{"compound": "a Ga dangling bond (backed by two As and one O) with added S near the interface of Al2O3 on cation-terminated In0.5Ga0.5As(001)", "system": "0.4 Å into the In0.5Ga0.5As from interface 1, the upper cation-terminated (001) face of In0.5Ga0.5As against Al2O3", "method": "TASK", "remark": "one site in one model; a lower structure may be missing; the passivant also bonds to other atoms; the same calculation in HSE06 missed its lab check", "energy of the +1/-1 transition level relative to the valence-band edge of In0.5Ga0.5As [eV]": 0.09}
{"compound": "Ga-on-As substitution close to the interface of a pseudomorphic In0.5Ga0.5As layer on InP(001)", "system": "distance into In0.5Ga0.5As from interface 1: 3.8 Å, first coordination shell of 2 Ga and 2 In", "method": "TASK", "remark": "one site in one model; the same calculation in HSE06 missed its lab check", "energy of the 0/-1 transition level relative to the valence-band edge of In0.5Ga0.5As [eV]": 0.32, "energy of the -1/-2 transition level relative to the valence-band edge of In0.5Ga0.5As [eV]": 0.72}
{"compound": "V_As near the interface of coherently strained In0.5Al0.5As on In0.5Ga0.5As(001)", "system": "distance into In0.5Ga0.5As from interface 1: 6.6 Å, first coordination shell of 2 Ga and 2 In", "method": "HSE", "remark": "one site in one model; a metastable level; this method missed its lab check", "energy of the +3/+2 transition level relative to the valence-band edge of In0.5Ga0.5As [eV]": 0.00, "E_CBM(In0.5Ga0.5As) − ε(+3/+2) [eV]": 0.51, "energy of the +3/+2 transition level relative to the valence-band edge of In0.5Al0.5As [eV]": 0.22, "E_CBM(In0.5Al0.5As) − ε(+3/+2) [eV]": 1.11}